First-principles data

optB88-vdW//r2SCAN+rVV10 run on bare NiAl(110), reaction RuCp2 → C10H9Ru* + H* (by C-H scission; RuCp2 = bis(cyclopentadienyl)ruthenium), 0.92 nm² cell (remark: r2SCAN+rVV10 missed its lab check on barriers) finished: activation barrier from the adsorbed state = 1.03 eV, TS energy relative to separated reactants = 0.31 eV
DLPNO-CCSD(T)/CBS//B3LYP-D4 plus ωB97M-V/SMD solvation run on aqueous cleavage of the Si-O bond of Si(OH)2(O⁻)-OSiH3 (a cluster model of SiO2 in an alkali) by OH⁻, 3 extra explicit H2O, [etchant] = 1 M, associative pathway (remark: this method missed its lab check; continuum solvation is poor at so high a charge) finished: Gibbs energy of activation at 25 °C taken as the largest increase from the reactants or any preceding minimum = 61.3 kJ mol⁻¹, common logarithm of the transition-state theory (TST) rate per bond per second in 1 molar etchant at 25 °C = 2.1
ωB97M-V//ωB97X-D3(BJ) run on gas-phase dissociative ionization e⁻ + ZnCl(hfac) → ZnCl⁺ + hfac + 2 e⁻, hfac: hexafluoroacetylacetonato (remark: not checked against measurements) finished: thermodynamic threshold (T = 0 K) = 13.12 eV
DFT (r2SCAN) run on melt-quenched amorphous InGaZnO₄ (quench rate 3 K/ps), O atom (bonded to 2 In, 1 Ga and 1 Zn; 3.62 Å from the defect) at interstitial H (charge +1; as a hydroxyl; nearest metals Zn at 2.5 Å, In at 2.6 Å, Ga at 2.9 Å, Zn at 2.9 Å and Zn at 3.1 Å) (remark: such values missed their lab check; a learned potential made the glass; includes a lasting rearrangement of the glass) finished: oxygen-17 quadrupolar coupling C_Q = 2.55 MHz, asymmetry η_Q of the quadrupole coupling tensor = 0.60